Compound; System; Method; Remark; Standard free energy change ΔG° at 25 °C [kJ mol⁻¹]
the aqueous conversion of [VO(C3H2O4)(H2O)3] (distorted octahedral, doublet, ligand bound by 2 carboxyl O) to [VO(C3H2O4)(H2O)2] (square pyramidal, doublet, ligand bound by 2 carboxyl O); "balanced by liquid water; ligand, in any protonation state: malonate"; LC-ωPBE-D3(BJ)/SMD//B3LYP-D4 with no outer waters; not checked against measurements; -1.5
the aqueous conversion of [Y(SO4)2(H2O)7]⁻ (capped square antiprismatic, singlet, ligand bound by 2 sulfuryl O) to [Y(SO4)2(H2O)5]⁻ (capped trigonal prismatic, singlet, ligand bound by 2 sulfuryl O); "balanced by liquid water; ligand, in any protonation state: sulfate"; r2SCAN-D4/SMD//B3LYP-D4 with no outer waters; not checked against measurements; -10.0
aqueous conversion of [Au(SO4)(OH)(H2O)2] (square planar, singlet, ligand bound by 1 sulfuryl O) to [Au(SO4)(OH)(H2O)] (square planar, singlet, ligand bound by 2 sulfuryl O); "balanced by liquid water; ligand, in any protonation state: sulfate"; PBE0-D3(BJ)/SMD//B3LYP-D4 with no outer waters; not checked against measurements; 8.6
aqueous conversion of [Ba(C2H4NO2)(H2O)8]⁺ (capped square antiprismatic, singlet, ligand bound by 1 carboxyl O) to [Ba(C2H4NO2)(H2O)6]⁺ (capped trigonal prismatic, singlet, ligand bound by 1 carboxyl O); "balanced by liquid water; ligand, in any protonation state: glycinate"; r2SCAN-D4/SMD//B3LYP-D4 with no outer waters; not checked against measurements; -1.8
aqueous conversion of [MoO2(C2HO4)(C2H2O4)(C2O4)]⁻ (distorted octahedral, singlet, ligand bound by 4 carboxyl O, protonated at carboxyl O ×3) to [MoO2(C2HO4)3(H2O)]⁻ (octahedral, singlet, ligand bound by 3 carboxyl O, protonated at carboxyl O ×3); "balanced by liquid water; ligand, in any protonation state: oxalate"; PBE0-D3(BJ)/SMD//B3LYP-D4 with no outer waters; not checked against measurements; 16.0
aqueous conversion of [Ti(C7H4O3)(OH)4]²⁻ (octahedral, singlet, ligand bound by 1 carboxyl O and 1 phenolic O) to [TiO(C7H4O3)(OH)2]²⁻ (square pyramidal, singlet, ligand bound by 1 carboxyl O and 1 phenolic O); "balanced by liquid water; ligand, in any protonation state: salicylate"; ωB97M-V/SMD//B3LYP-D4 with no outer waters; not checked against measurements; -18.7
aqueous conversion of [Y(C5H7O2)(OH)(H2O)5]⁺ (square antiprismatic, singlet, ligand bound by 2 carbonyl O) to [Y(C5H7O2)(OH)(H2O)5]⁺ (dodecahedral, singlet, ligand bound by 2 carbonyl O); ligand, in any protonation state: acetylacetonate; ωB97M-V/SMD//B3LYP-D4 with 12 explicit outer waters and a learned potential's vibrations; "not checked against measurements; unsure by about 10 kJ/mol"; 11.0
aqueous conversion of [MoO(C2H4NO2)(OH)2(H2O)] (octahedral, doublet, ligand bound by 1 amine N and 1 carboxyl O) to [MoO(C2H4NO2)(OH)2] (square pyramidal, doublet, ligand bound by 1 amine N and 1 carboxyl O); "balanced by liquid water; ligand, in any protonation state: glycinate"; ωB97M-V/SMD//B3LYP-D4 with 12 explicit outer waters and a learned potential's vibrations; "not checked against measurements; unsure by about 10 kJ/mol"; 27.0